First-principles data

Calculations on yttrium heptatantalate in P-6c2 with r2SCAN meta-GGA yield a combined compliance S11 + S12 (0 K) of 2.18 1/TPa, a 0 K compliance matrix element S13 of -0.56 1/TPa and a 0 K compliance matrix element S33 of 2.88 1/TPa.
With r2SCAN meta-GGA, we obtain for MgScO(BO3) in Pnma a √⟨u²⟩ per Cartesian component for Mg at 0 K of 0.051 Å, a √⟨u²⟩ per Cartesian component for Sc at 0 K of 0.041 Å, a √⟨u²⟩ per Cartesian component for B at 0 K of 0.051 Å and a √⟨u²⟩ per Cartesian component for O at 0 K of 0.055 Å.